With r2SCAN, we obtain for the dilute limit of Cu doping in ε-HfH2 [I4/mmm, #139] (remark: it replaces Hf) a solution energy at the solubility limit of 2.27 eV and a ΔV of -3.5 Å³ per solute atom.
With r2SCAN, we obtain for a dilute W solute in Hf2Ag [I4/mmm] (remark: it replaces Ag) a solution energy at the solubility limit of 1.20 eV and a ΔV of -4.1 Å³ per solute atom.
Calculations on the dilute limit of Cr doping in Nb3B4 [Immm, #71] with r2SCAN (remark: it replaces Nb) yield a solution energy at the solubility limit of 0.53 eV, a ΔV of -3.9 Å³ per solute atom and a solute magnetic moment of 2.1 Bohr magnetons.
With r2SCAN, we obtain for the dilute limit of Zr doping in orthorhombic CoSe2 (remark: it replaces Co) a solution energy at the solubility limit of 2.80 eV and a ΔV of 24.0 Å³ per solute atom.
With r2SCAN, we obtain for the dilute limit of V doping in ZrRh [Pnma, #62] (remark: it replaces Zr) a solution energy at the solubility limit of 0.91 eV, a ΔV of -6.9 Å³ per solute atom and a solute magnetic moment of 1.6 Bohr magnetons.
With r2SCAN, we obtain for the dilute limit of Co doping in Ti8AlC4 [I4/m, #87] (remark: it replaces Al) a solution energy at the solubility limit of 1.18 eV, a ΔV of -4.0 Å³ per solute atom and a solute magnetic moment of 1.9 Bohr magnetons.
With r2SCAN, we obtain for the dilute limit of As doping in eta′-Cu6Sn5 (remark: it replaces Sn) a solution energy at the solubility limit of 0.36 eV and a ΔV of -4.5 Å³ per solute atom.
With r2SCAN, we obtain for the dilute limit of Ni doping in L10 TiAl (remark: it replaces Al) a solution energy at the solubility limit of 0.39 eV and a ΔV of -4.6 Å³ per solute atom.
With r2SCAN, we obtain for the dilute limit of Cr doping in gupeiite (Fe3Si) (remark: it replaces Fe) a solution energy at the solubility limit of 0.09 eV, a ΔV of 1.1 Å³ per solute atom and a solute magnetic moment of -2.6 Bohr magnetons.
Calculations on a dilute N solute on O's site in Ga2Ti7O6 [C2/m] with r2SCAN yield a solution energy at the solubility limit of 0.51 eV and a ΔV of 1.0 Å³ per solute atom.
With r2SCAN, we obtain for a dilute Cu solute in WRu3 [P-6m2] (remark: it replaces W) a solution energy at the solubility limit of -0.04 eV and a ΔV of -4.3 Å³ per solute atom.
Calculations on the dilute limit of Ta doping in ThSi2-type YSi2 with r2SCAN (remark: it replaces Si) yield a solution energy at the solubility limit of 2.82 eV, a ΔV of 9.9 Å³ per solute atom and a binding energy E_b of the most strongly bound adjacent solute–vacancy pair of 0.90 eV.
Calculations on dilute N(O) in Ti6C2O [P4_2/mnm, #136] with r2SCAN yield a solution energy at the solubility limit of 0.01 eV and a ΔV of 0.7 Å³ per solute atom.
With r2SCAN, we obtain for the dilute limit of La doping in L12-ordered Cu3Ag (remark: it replaces Ag) a solution energy at the solubility limit of 2.27 eV and a ΔV of 16.7 Å³ per solute atom.
Calculations on a dilute Mn solute in Ca2Zn15Ga2 [R-3m] with r2SCAN (remark: it replaces Zn) yield a solution energy at the solubility limit of 0.08 eV, a ΔV of 1.4 Å³ per solute atom and a solute magnetic moment of 3.6 Bohr magnetons.
Calculations on a dilute Fe solute in Y7Rh3 [P63mc] with r2SCAN (remark: it replaces Rh) yield a solution energy at the solubility limit of 0.90 eV, a ΔV of 0.2 Å³ per solute atom and a solute magnetic moment of -2.4 Bohr magnetons.
With r2SCAN, we obtain for the dilute limit of Mn doping in CoRu [Pmma, #51] (remark: it replaces Co) a solution energy at the solubility limit of 0.05 eV, a ΔV of 1.8 Å³ per solute atom and a solute magnetic moment of 2.9 Bohr magnetons.
With r2SCAN, we obtain for the dilute limit of Zn doping in δ-Ni2Si (remark: it replaces Si) a solution energy at the solubility limit of -0.11 eV and a ΔV of 1.4 Å³ per solute atom.
Calculations on dilute B(Ge) in Ta2Ge [Pnma, #62] with r2SCAN yield a solution energy at the solubility limit of 1.05 eV and a ΔV of -8.6 Å³ per solute atom.
Calculations on the dilute limit of In doping in Ti3TaN4 [Pm-3m, #221] with r2SCAN (remark: it replaces Ta) yield a solution energy at the solubility limit of 2.59 eV and a ΔV of 4.4 Å³ per solute atom.
With r2SCAN+rVV10, we obtain for the dilute limit of Zn doping in zinc-blende HgTe (remark: it replaces Hg) a solution energy at the solubility limit of 0.10 eV and a ΔV of -14.4 Å³ per solute atom.
With r2SCAN, we obtain for a dilute Ag solute in epsilon-Cu3Sn [Pmmn] (remark: it replaces Sn) a solution energy at the solubility limit of 0.27 eV and a ΔV of -4.3 Å³ per solute atom.
Calculations on a dilute Mn solute in LaNi2Al3 [Cmcm] with r2SCAN (remark: it replaces Al) yield a solution energy at the solubility limit of 0.13 eV, a ΔV of 0.8 Å³ per solute atom and a solute magnetic moment of 3.7 Bohr magnetons.
With r2SCAN, we obtain for dilute Ca(Ta) in α-Ta2C [P-3m1, #164] a solution energy at the solubility limit of 2.91 eV and a ΔV of 6.7 Å³ per solute atom.
Calculations on a dilute Bi solute in WC-type NbN [P-6m2] with r2SCAN (remark: it replaces Nb) yield a solution energy at the solubility limit of 5.26 eV and a ΔV of 8.5 Å³ per solute atom.
With r2SCAN, we obtain for the dilute limit of Zn doping in MnCu7 [Fm-3m, #225] (remark: it replaces Mn) a solution energy at the solubility limit of -0.30 eV and a ΔV of -1.9 Å³ per solute atom.
With r2SCAN, we obtain for dilute B(Ge) in V5Ge3 [I4/mcm, #140] a solution energy at the solubility limit of 0.82 eV and a ΔV of -10.9 Å³ per solute atom.
With r2SCAN, we obtain for a dilute Mo solute in ZrCuSiP [P4/nmm] (remark: it replaces Zr) a solution energy at the solubility limit of 1.74 eV and a ΔV of -7.2 Å³ per solute atom.
Calculations on the dilute limit of Pd doping in CaNi4Sn2 [I4/mcm, #140] with r2SCAN (remark: it replaces Ni) yield a solution energy at the solubility limit of 0.42 eV and a ΔV of 6.3 Å³ per solute atom.
With r2SCAN, we obtain for the dilute limit of Mg doping in Pd8Te [I4/mmm, #139] (remark: it replaces Te) a solution energy at the solubility limit of -0.11 eV and a ΔV of -4.9 Å³ per solute atom.
With r2SCAN, we obtain for the dilute limit of Pd doping in cubic perovskite SrNbO3 [Pm-3m, #221] (remark: it replaces Sr) a solution energy at the solubility limit of 3.84 eV, a ΔV of -4.8 Å³ per solute atom and a binding energy E_b of the most strongly bound adjacent solute–vacancy pair of 0.02 eV.
Calculations on the dilute limit of Ga doping in Ni3Sn-type Mn3Sn with r2SCAN (remark: it replaces Sn) yield a solution energy at the solubility limit of 0.33 eV and a ΔV of -7.7 Å³ per solute atom.